Formula	Space group	Functional	Remark	net magnetic moment μ [Bohr magnetons per atom]
Sn2(BO3)Br	P321	GGA-PBE	-	0.00
NH4FeSe2	C2/m	r2SCAN+rVV10	-	0.00
Si2H6Se	P42nm	r2SCAN+D4	-	0.00
NpBC	Cmcm	r²SCAN	-	0.00
Ba2Be2Al2O7	R-3m	GGA-PBE	-	0.00
LiBaInP2	C2/m	GGA-PBE	-	0.00
Fe6NiZnC	I-4m2	r²SCAN	-	1.81
HfSnO4	I41/a	HSE06+D3	-	0.00
CsRuSe2	C2/c	r²SCAN	-	0.00
BaFeSi	P63/mmc	r²SCAN	-	0.00
Ca3Ni5Ga	Imma	r²SCAN	-	0.00
GdPd6Bi	Fm-3m	GGA-PBE	-	0.88
CoB2 (cobalt diboride)	Fm-3m	GGA-PBE	-	0.00
AuCu3-type YSn3	Pm-3m	GGA-PBE	-	0.00
Hf5Os2Ir4Sn3	R3m	GGA-PBE	-	0.00
CrF4 (chromium tetrafluoride)	Fdd2	r2SCAN+rVV10	the magnetic order is undecided	0.40